Computed values

crystal  space group  case  method  remark  ²⁹Si Fermi contact term [MHz]  ²⁹Si dipolar hyperfine coupling T (A∥ = a_iso + 2T) [MHz]
Si  -  substitutional Ag neighboring H in an interstitial position, charge 0, spin 1, about C3v symmetry, nucleus: Si with 4 Si at 2.34 to 2.36 Å, 3.71 Å from the atom with the most spin, mean of 9 alike  DD-PBE0 on HSE06 geometries  not fully relaxed; the isotropic part lacks core polarization  -8.90  -1.95
4H-SiC  P63mc  Rh on Si's site, 4H polytype, charge -2, spin 3/2, on the hexagonal site of Si, about C3v symmetry, nucleus: Si with 4 C at 1.82 to 1.91 Å, 3.09 Å from the atom with the most spin, mean of 3 alike  PBEsol on HSE06 geometries  the isotropic part lacks core polarization  -7.10  0.35